## germanium-antimony-tellurium-selenium glass (37 at.% Ge, 14 at.% Sb, 39 at.% Te and 10 at.% Se)
r²SCAN results
remark: a learned potential made the glass
static dielectric constant: 31.1

## gallium-arsenic-selenium-sulfur glass (6 at.% Ga, 17 at.% As, 64.7 at.% Se and 12.3 at.% S)
r²SCAN+D3 results
remark: a learned potential made the glass
formation energy: -0.0564 eV/atom

## germanium-antimony-selenium glass (9 at.% Ge, 21 at.% Sb and 70 at.% Se)
r²SCAN with HSE06's shift results
remark: a learned potential made the glass; this method failed a lab check: Tauc gap, between like materials
calculated Tauc gap: 1.50 eV

## iron-silicon-boron glass (73 at.% Fe, 13 at.% Si and 14 at.% B)
r²SCAN results
remark: a learned potential made the glass
density: 6.974 g/cm³
mean coordination: 12.2
mean bond length: 2.497 Å
formation energy: -0.0477 eV/atom

## silicon-selenium glass (24 at.% Si and 76 at.% Se)
r²SCAN results
remark: a learned potential made the glass
static dielectric constant: 6.22

## Ge$_{23.2}$Ba$_{7.6}$Ti$_{3.3}$Bi$_{2.2}$O$_{63.8}$ glass
r²SCAN+rVV10 results
remark: a learned potential made the glass
density: 4.697 g/cm³
Young's modulus: 54.6 GPa
mean coordination of the cations: 5.13
mean bond length: 2.143 Å
formation energy: -2.17 eV/atom

## germanium-arsenic-tellurium-selenium glass (44 at.% Ge, 8 at.% As, 17 at.% Te and 31 at.% Se)
r²SCAN results
remark: a learned potential made the glass
static dielectric constant: 19.3

## (Ge$_{0.8}$Hf$_{0.2}$)O$_{2}$ glass
r²SCAN with HSE06's shift results
remark: a learned potential made the glass
calculated Tauc gap: 4.83 eV
refractive index at 633 nm: 1.729

## Si$_{32.4}$Zr$_{1.7}$O$_{61.3}$N$_{4.6}$ glass
r²SCAN results
remark: a learned potential made the glass
static dielectric constant: 4.62

## germanium-antimony-selenium glass (31 at.% Ge, 13 at.% Sb and 56 at.% Se)
r²SCAN with HSE06's shift results
remark: a learned potential made the glass; this method failed a lab check: Tauc gap, between like materials
calculated Tauc gap: 1.21 eV

## germanium-tellurium-selenium glass (47 at.% Ge, 27 at.% Te and 26 at.% Se)
r²SCAN+rVV10 results
remark: a learned potential made the glass
density: 5.122 g/cm³
Young's modulus: 27.6 GPa
mean coordination: 2.95
mean bond length: 2.608 Å
formation energy: -0.0346 eV/atom

## arsenic-antimony-selenium glass (34 at.% As, 27 at.% Sb and 39 at.% Se)
r²SCAN with HSE06's shift results
remark: a learned potential made the glass
refractive index at 1550 nm: 3.785

## germanium-silicon-arsenic-selenium glass (14 at.% Ge, 10 at.% Si, 11 at.% As and 65 at.% Se)
r²SCAN+D3 results
remark: a learned potential made the glass
formation energy: -0.212 eV/atom

## Ta$_{18.2}$Ti$_{12.1}$O$_{69.7}$ glass
r²SCAN+rVV10 results
remark: a learned potential made the glass
density: 6.531 g/cm³
Young's modulus: 110 GPa
mean coordination of the cations: 5.76
mean bond length: 1.963 Å
formation energy: -3.13 eV/atom

## amorphous Si43Se57
r²SCAN with HSE06's shift results
remark: a learned potential made the glass
refractive index at 1550 nm: 2.308

## Zr$_{22.7}$Si$_{7.3}$Mg$_{4.9}$O$_{65}$ glass
r²SCAN with HSE06's shift results
remark: a learned potential made the glass
calculated Tauc gap: 5.30 eV
refractive index at 633 nm: 1.997

## amorphous Ta52Si28Hf20 oxide
r²SCAN with HSE06's shift results
remark: a learned potential made the glass
calculated Tauc gap: 5.07 eV
refractive index at 633 nm: 1.918

## Si$_{31.3}$Ti$_{3.1}$O$_{59}$N$_{6.6}$ glass
a learned potential results
density: 2.359 g/cm³
number density: 68.82 atoms/nm³
mean coordination of the cations: 4.032

## Ga$_{15.1}$In$_{11.7}$Hf$_{11}$O$_{62.2}$ glass
r²SCAN results
remark: a learned potential made the glass
static dielectric constant: 15.6

## Nb$_{23.4}$Ba$_{9.1}$O$_{67.5}$ glass
r²SCAN results
remark: a learned potential made the glass
static dielectric constant: 18.1

## Si$_{31.3}$Sr$_{3.1}$O$_{65.6}$ glass
r²SCAN results
remark: a learned potential made the glass
static dielectric constant: 4.64

## ITO glass (In:Sn = 64:36)
r²SCAN results
remark: a learned potential made the glass
static dielectric constant: 15.0

## Hf$_{23.8}$Mg$_{6.6}$Al$_{6.2}$O$_{63.4}$ glass
r²SCAN+rVV10 results
remark: a learned potential made the glass
density: 7.854 g/cm³
Young's modulus: 149 GPa
mean coordination of the cations: 5.91
mean bond length: 2.056 Å
formation energy: -3.54 eV/atom

## Hf$_{22.4}$Al$_{15.5}$O$_{50.3}$N$_{11.8}$ glass
r²SCAN results
remark: a learned potential made the glass
static dielectric constant: 16.7